Calculations on ordered PtGe₀.₅Si₀.₅(100) in Pmn2₁, orthorhombic (3.6 Å slab) with GGA-PBE yield an average DOS within approximately ±0.2 eV of the Fermi level of 0.495 states/eV per atom. Calculations on O₄TiW(100) in I4̄m2, tetragonal (3.9 Å slab) with r²SCAN yield an average DOS within approximately ±0.2 eV of the Fermi level of 0.364 states/eV per atom. With GGA-PBE, we obtain for CHfNTi(112̄0) in R3m, rhombohedral (4.7 Å slab) an average DOS within approximately ±0.2 eV of the Fermi level of 0.345 states/eV per atom. Calculations on MoSi₆W₂(001) in Fmmm, orthorhombic (6.8 Å slab) with GGA-PBEsol yield an average DOS within approximately ±0.2 eV of the Fermi level of 0.691 states/eV per atom. With GGA-PBEsol, we obtain for Heusler AlRu₂Ta(110) (4.3 Å slab) an average DOS within approximately ±0.2 eV of the Fermi level of 0.783 states/eV per atom. With rVV10, we obtain for Bi₂Li(010) in Cmcm, orthorhombic (22.9 Å slab) an average DOS within approximately ±0.2 eV of the Fermi level of 0.376 states/eV per atom. Calculations on a sheet of VSSe in P63mc (3 layers) with MS2 yield an average DOS within approximately ±0.2 eV of the Fermi level of 0.770 states/eV per atom. Calculations on tungsten phosphide(110) in I4₁md, tetragonal (4.5 Å slab) with GGA-PBE yield an average DOS within approximately ±0.2 eV of the Fermi level of 0.633 states/eV per atom. With GGA-PBE, we obtain for the (110) surface of TiCrN2 in P4/mmm (6.3 Å film) an average DOS within approximately ±0.2 eV of the Fermi level of 0.343 states/eV per atom, a spin polarization near the Fermi level of 25.05 % and a largest on-site spin moment of 2.521 μB. With r²SCAN+rVV10, we obtain for a 2D sheet of BrFeMnP in Pmm2, orthorhombic (4 monolayers) an average DOS within approximately ±0.2 eV of the Fermi level of 0.704 states/eV per atom, a spin polarization near the Fermi level of -21.22 % and a largest on-site spin moment of 3.251 μB. With vdW-DF-C09, we obtain for a (001)-oriented slab of Cu₃Ni₂ (film thickness ~12 Å, {110}-oriented with respect to the parent cubic axes, Au in place of the outermost Cu) (remark: doubtful) an average DOS within approximately ±0.2 eV of the Fermi level of 0.886 states/eV per atom. Calculations on the (100) surface of TaNbAsP in Imm2 (8.4 Å film) with GGA-PBE yield an average DOS within approximately ±0.2 eV of the Fermi level of 0.672 states/eV per atom. Calculations on CTi₂Zr in P6₃/mmc, hexagonal with GGA-PBEsol yield an average DOS within approximately ±0.2 eV of the Fermi level of 0.661 states/eV per atom. Calculations on a (111)-oriented slab of tantalum (approx. thickness 10 Å, Ti instead of the outermost Ta) with GGA-PBE yield an average DOS within approximately ±0.2 eV of the Fermi level of 1.434 states/eV per atom. Calculations on a (100) film of RuO2 (about 11 Å thick, with Se for the outermost O) with GGA-PBE yield an average DOS within approximately ±0.2 eV of the Fermi level of 0.535 states/eV per atom. With r²SCAN, we obtain for a (100)-oriented slab of iridium ditelluride (approx. thickness 10 Å, Se instead of the outermost Te) an average DOS within approximately ±0.2 eV of the Fermi level of 0.651 states/eV per atom.